## H-covered diamond(110), neutral N atom on C's site, 1.07 nm² cell
r2SCAN+rVV10 results
remark: a carrier lies partly on the slab's underside; its electronic state is in doubt; the deep dopant isn't neutral, so it depends on that reference
average bond length between N in the outermost atomic layer and its host neighbors: 1.52 Å
average bond distance ⟨r⟩ to the surrounding host atoms for N in the second atomic plane: 1.54 Å
d_mean of the N–host bonds, N in the 3rd atomic layer: 1.56 Å
average nitrogen–host bond distance in the fourth atomic layer: 1.56 Å
mean N-host bond length, fifth atomic layer: 1.56 Å

## ALD surface step CH3OH* + F* → CH3O* + HF* on Ir(211) with 12.8 nm⁻² of preadsorbed F, surface cell area 1.09 nm²
optB88-vdW//rev-vdW-DF2 results
remark: the same calculation in rev-vdW-DF2 missed its lab check on clean surfaces' barriers; the layer rearranges into a higher form than its reference, and a lower one may exist; an adsorbed state may be short-lived; the top lies below the separated reactants or products
reverse reaction barrier with respect to separately adsorbed products: -0.11 eV

## H-saturated 4H-SiC(000-1) (one H on each topmost C) after 4.1 HCl/nm² of adsorption, 0.98 nm² surface cell
r2SCAN+rVV10 results
remark: a rebuilt layer, which a real surface needn't reach; on the hexagonally stacked one of this polytype's two terraces
mean q_Bader(Si) before modification, lifted surface Si bonded to 3 added Cl atoms: 2.91 e
average Bader charge after modification on lifted surface Si bonded to 3 added Cl: 2.95 e
mean d(Si–C) of intact back bonds before modification (lifted surface Si bearing 3 added Cl): 1.873 Å
average post-modification Si–C bond distance over the unbroken backbonds of lifted surface Si coordinated to 3 added Cl: 1.854 Å

## indium zinc oxide (amorphous, 1 In per 3 Zn), Zn atom (bonded to 4 O; 3.82 Å from the defect) at an O vacancy (charge 0; the missing O was bonded to 2 In and 2 Zn; nearest metals In at 1.5 Å, In at 2.0 Å, Zn at 2.5 Å, Zn at 2.9 Å and Zn at 3.0 Å)
LAK on r2SCAN geometries results
remark: such values missed their lab check; a learned potential made the glass; includes a lasting rearrangement of the glass
C_Q(⁶⁷Zn): 15.3 MHz

## fluorinated wurtzite ZnO(10-10), with 11.9 F per nm², ligand transfer F* + CF3COOH → CF3COO* + HF, which hands CF3COO to a top Zn atom (originally bonded to 4 F and 1 O), 1.34 nm² cell
ωB97M-V//r2SCAN+rVV10 results
remark: r2SCAN+rVV10 missed its lab check on barriers; a lower path may exist; the barrier may be largely the molecule's release from another site; the product has a lower form; the saddle may be that of another motion; the surface is metastable, as it has a lower form
overall barrier height with desorption, max(E_j − E_i) for state j after state i: 0.93 eV

## reaction (CH3)2NNH2* → N(CH3)2* + NH2* on Ru(0001) precovered with 1.3 dmbd per nm², 1.59 nm² cell, dmbd: 2,3-dimethylbutadiene
RPBE//rev-vdW-DF2 results
remark: any barrier to entering the layer is left out
transition-state level on the energy profile, with the gas-phase reactant as zero: 0.28 eV

## N1 Sc1 [Fm-3m, #225], under uniaxial tension along [100], all other stress components relaxed
r2SCAN results
remark: past the first instability in r2SCAN
true stress σ at a tensile strain of 5%: 13.7 GPa
true stress σ at a tensile strain of 7.5%: 17.8 GPa
true stress σ at a tensile strain of 10%: 20.6 GPa
true stress σ at a tensile strain of 12.5%: 22.4 GPa
true stress σ at a tensile strain of 15%: 23.5 GPa
true stress σ at a tensile strain of 17.5%: 24.0 GPa

## unmodified RuAl (110) surface, ordered monolayer of the phosphonic acid C12H24F3O3P (R-PO(OH)2 → RPO3H* + ½ H2, R = 12,12,12-trifluorododecyl), coverage 3.19 molecules nm⁻², 2 per surface cell
optB88-vdW on rev-vdW-DF2 geometries results
remark: this kind of calculation missed its lab check; r2SCAN+rVV10's magnetism here may be an artefact; such changes were mostly too negative; noisy by about 0.05 eV
ΔΦ: -0.74 eV

## gaseous SnMe3(NMe2), name: (dimethylamido)trimethyltin
CCSD(T)//ωB97X-D3(BJ) results
remark: not checked against measurements
vertical ionization energy: 7.70 eV
adiabatic IE: 7.10 eV

## surface reaction Mo(NH3)I2(ads) → Mo(NH2)I2(ads) + H(ads) on the Mo/N-terminated (001) plane of β-Mo2N
harmonic transition-state theory on r2SCAN+rVV10//rev-vdW-DF2 results
remark: the same calculation in rev-vdW-DF2 missed its lab check on barriers; the barrier may be too low, as DFT didn't follow the whole path
base-10 logarithm of the forward reaction rate constant in s⁻¹ at 200 °C: 2.8
base-10 logarithm of the forward reaction rate constant in s⁻¹ at 300 °C: 4.5
base-10 logarithm of the forward reaction rate constant in s⁻¹ at 400 °C: 5.8

## aqueous cleavage of the P-O bond of PO(OH)2-OPO(OH)2 (a cluster model of phosphosilicate glass) by F⁻, associative attack at 1 molar etchant, with 3 more water molecules included explicitly
PBE0-D3(BJ)/SMD//B3LYP-D4 results
remark: this method missed its lab check
log₁₀(k_TST/s⁻¹) per bond (25 °C, [etchant] = 1 M): -4.4

## amorphous multicomponent oxide with In, Ga and Zn cations in a mole ratio of 2:1:2, O atom (bonded to 2 In and 2 Zn; 3.54 Å from the defect) at an O vacancy with one H 2.2 Å away (charge -1; as H on metal; the missing O was bonded to 3 In and 1 Ga; the metals nearest to the vacant site are Ga at 1.6 Å, In at 2.2 Å, In at 2.5 Å, In at 2.5 Å and Ga at 3.4 Å)
HSE06 on r2SCAN geometries results
remark: such values missed their lab check; a learned potential made the glass; it may ionize in a larger cell; metals trap two of the electrons, and in HSE06 such forms are almost never as stable as charge +1; the sign means little, as η is near 1
oxygen-17 quadrupolar coupling C_Q: -2.37 MHz

## clean Rh(111) single-crystal surface, ordered monolayer of the carboxylic acid C12H24O2 (R-COOH → RCOO* + ½ H2, R = undecyl), coverage 4.02 molecules nm⁻², 1 per surface cell
optB88-vdW on rev-vdW-DF2 geometries results
remark: not checked against measurements; noisy by about 0.05 eV
work function of the surface without the monolayer: 5.46 eV

## fluorine substituting for oxygen in amorphous gallium zinc oxide with Ga:Zn = 1:1, O site originally coordinated by two Ga at 1.86 and 1.87 Å and one Zn at 1.93 Å
HSE06 (relaxed in HSE06) results
remark: a learned potential made the glass; not checked against measurements; one site in one model; includes a lasting rearrangement of the glass
transition level ε(+/−) measured down from the CBM: -0.04 eV

## Zn2SnO4 (P4122) doped to 3.1×10²¹ cm⁻³ with Ti on the Zn sublattice (12.5% of sites), dopants: neutral and periodic, site neighbors: 6 O, lattice: undoped r2SCAN, SOC: off
HSE06 on r2SCAN geometries results
remark: not checked against measurements; unreliable, as the coarse k-mesh may polarize the carriers falsely
minority-spin CBM minus majority-spin CBM: -0.002 eV

## the gas-phase dissociative electron attachment e⁻ + BCl2(iPr-amd) → BCl(iPr-amd)⁻ + Cl, iPr-amd: N,N'-diisopropylacetamidinato
ωB97M-V//ωB97X-D3(BJ) results
remark: not checked against measurements
minimum energy thermochemically required for the reaction at 0 K: 3.93 eV